Computed values

| Crystal | Space group | Case | Theory | Remark | Result | measured |
|---|---|---|---|---|---|---|
| RhKTe$_{2}$ | P-3m1 | - | HSE06 | - | calculated band gap 1.0 eV | - |
| KAuS3 | C2/c | (001) surface, 10.3 Å film | HISS | - | calculated band gap 3.3 eV | - |
| InV$_{4}$Nb | F-43m | neutral In vacancy, 24-atom cell, from the pure elements | r²SCAN-L | - | formation energy 4.2 eV | - |
| ZnLaPS | R-3m | (11-20) slab, 4.3 Å film | PBEsol | - | electron affinity 2.9 eV | - |
| MnFrCl$_{3}$ | P6$_{3}$/mmc | Bi on the Mn site, 1 in 6 | HSE06 | - | calculated widest gap near the Fermi level 2.218 eV; calculated gap between filled and empty levels 1.950 eV; net spin moment of the cell 24 μB; largest spin moment on one atom 4.563 μB | - |
| V4NiGa | Cmmm | (010) surface, 12.4 Å film | HSE06 | - | work function 5.0 eV | - |
| NbTa$_{2}$Ti$_{5}$ | Fmm2 | neutral Ta-on-Nb antisite defect, 32-atom cell | r2SCAN | - | mean outward shift of the defect site's first shell of neighbours -0.005 Å; largest shift of a host atom 0.027 Å | - |
| Al5NAs4 | Cm | (010) surface, 7.7 Å film | vdW-DF3-opt2 | - | ionization energy 5.5 eV | - |
| ZrNb2C3 | Immm | (010) surface, 6.8 Å film | optB88-vdW | - | density of states within about 0.2 eV of the Fermi level 0.267 states/eV per atom | - |
| PtMoTi$_{3}$ | Cmcm | (0 0 1) slab, 6.6 Å film | r²SCAN+SOC | - | density of states within about 0.2 eV of the Fermi level 0.856 states/eV per atom | - |
| Nb$_{3}$Ta$_{4}$C$_{7}$ | R-3m | - | WC | doubtful: it includes the strain energy of another functional's geometry | formation energy -0.7 eV/atom | - |
| Ga4TeSe2S | P2/m | - | evGW0@r²SCAN | doubtful: the step to a band edge, which was taken from another method's bands, may not hold here | calculated band gap 1.9 eV | - |
| Au$_{2}$Ba | I4$_{1}$/amd | (1 1 0) slab, 9.4 Å film | HSE12 | doubtful | density of states within about 0.2 eV of the Fermi level 0.286 states/eV per atom | - |
| A15 V3Au | Pm-3n | - | WC | - | density of states within about 0.4 eV of the Fermi level 1.423 states/eV per atom | - |
| HgSn$_{2}$S$_{3}$ | I4/mmm | - | r2SCAN | - | density of states within about 0.4 eV of the Fermi level 0.267 states/eV per atom | - |
| Pt$_{3}$Sc$_{2}$Mg$_{2}$ | R-3m | neutral Sc-on-Pt antisite defect (14-fold site), 49-atom cell | HSE12s | - | density of states within about 0.4 eV of the Fermi level 0.436 states/eV per atom | - |
| Ca4NBiSe | Cmcm | - | r2SCAN | - | lattice constant a 6.700 Å; lattice constant b 15.67 Å; lattice constant c 6.725 Å | - |
| RbFeO6I | P312 | - | r2SCAN | doubtful | mean electron effective mass 6.64 m_e | - |
| Ni$_{2}$Rh$_{4}$Ti$_{2}$B | I4/mmm | (1 0 1) slab, 13.2 Å film | r²SCAN+rVV10 | - | density of states within about 0.2 eV of the Fermi level 0.828 states/eV per atom | - |
| MoCsO$_{3}$ | P2$_{1}$/m | - | r2SCAN | - | largest spin moment on one atom 0.902 μB | - |
| CdO | Pm-3n | (0 0 1) slab, 11.4 Å film | N12 | - | electron affinity 5.0 eV | - |
| Mg2HgZn2Se5 | I-4m2 | (100) surface, 8.3 Å film | r2SCAN | - | surface energy 0.4 J/m2 | - |
| Zn2SiO4 | I-42d | Rh substituting for Si, 1 in 6 | LC-ωPBE | - | calculated widest gap near the Fermi level 8.084 eV; calculated gap between filled and empty levels 8.084 eV; net spin moment of the cell 1 μB; largest spin moment on one atom 0.567 μB | undoped Zn2SiO4 (willemite, R-3): band gap 5.4 eV |
| beta-GaNaO$_{2}$ | - | (0 1 0) slab, 7.2 Å film | r²SCAN+rVV10 | - | ionization energy 6.1 eV | - |